First-principles data

compound & space group & theory & remark & result \\
\hline
iridium platinum palladium silicide IrPt2PdSi4 & No. 6 & GGA-PBEsol & - & lattice constant a 5.490 Å; lattice constant b 3.559 Å; lattice constant c 5.973 Å; density 11.40 g/cm³; mean distance to the nearest neighbour 2.409 Å; β of the conventional cell 90.37 ° \\
Ta2Pt2Se5Te3 & No. 156 & HSE06 hybrid DFT & doubtful: it includes the strain energy of another functional's geometry & formation energy -0.5 eV/atom \\